A neutral O interstitial in LiSiNO [Pca21] (32-atom cell, from the pure elements) was studied in PW91 (remark: doubtful: it includes the strain energy of another functional's geometry), where its formation energy equals 1.35 eV.
a RuFe2Ni(110) slab [P4/mmm] (4.2 Å thick) was studied in DFT-PBE, where its surface energy equals 2.02 J/m².